Calculated properties

When MoO2Cl2 adsorbed on a full inhibitor layer of (diethylamino)trimethylsilane (bound by SiMe3(NEt2) + H* → SiC3H9* + C4H11N; 2.8 per nm²), less one molecule per cell, on amorphous SiO2 with 4.1×10¹⁴ OH/cm² (1.45 nm² supercell, gas pressure 10 Pa) is calculated with transition-state theory on optB88-vdW//r²SCAN+rVV10 (remark: not checked against measurements; one patch of a glass that a learned potential made; the slab has a lower form; with estimated vibrations), the log10 of the equilibrium fractional coverage of the molecular (non-dissociated) precursor state at 400 °C, ignoring its reactions is -8.6.

When MoF6 adsorbed on a full inhibitor layer of 3-hexyne (bound by hexyne → C6H9* + ½ H2; 3.4 per nm²), less one molecule per cell, on clean W(110) surface (1.48 nm² supercell, gas pressure 10 Pa) is calculated with transition-state theory on optB88-vdW//r²SCAN+rVV10 (remark: not checked against measurements; with estimated vibrations), the log10 of the equilibrium fractional coverage of the molecular (non-dissociated) precursor state at 400 °C, ignoring its reactions is 0.0.

When tetrakis(tert-butoxo)hafnium adsorbed on a full inhibitor layer of butanethiol (bound by BuSH → C4H9S* + ½ H2; 5.7 per nm²) on clean Ru(0001) surface (1.57 nm² supercell, gas pressure 10 Pa) is calculated with transition-state theory on optB88-vdW//r²SCAN+rVV10 (remark: not checked against measurements; with estimated vibrations), the log10 of the equilibrium fractional coverage of the molecular (non-dissociated) precursor state at 250 °C, ignoring its reactions is -7.5.

We ran transition-state theory on r²SCAN+rVV10 on TiCl4 adsorbed on a full inhibitor layer of acetylacetone (enol) (bound by Hacac + NH2* → C5H7O2* + NH3; 3.4 per nm²), less one molecule per cell, on amorphous Si3N4 with 4.3×10¹⁴ cm⁻² NH2 and 4.3×10¹⁴ cm⁻² NH (1.16 nm² supercell, gas pressure 10 Pa) (remark: not checked against measurements; one patch of a glass that a learned potential made; the slab has a lower form; with estimated vibrations) and found that its log10 of the equilibrium fractional coverage of the molecular (non-dissociated) precursor state at 250 °C, ignoring its reactions is -3.5.

When MoO2Cl2 adsorbed on a full inhibitor layer of chlorotrimethylsilane (bound by SiMe3Cl + H* → SiC3H9* + HCl; 2.7 per nm²), less one molecule per cell, on amorphous Al2O3 with 7.2×10¹⁴ OH/cm² (1.11 nm² supercell, gas pressure 10 Pa) is calculated with transition-state theory on ωB97M-V//r²SCAN+rVV10 (remark: not checked against measurements; one patch of a glass that a learned potential made; the slab has a lower form; with estimated vibrations), the log10 of the equilibrium fractional coverage of the molecular (non-dissociated) precursor state at 400 °C, ignoring its reactions is -5.0.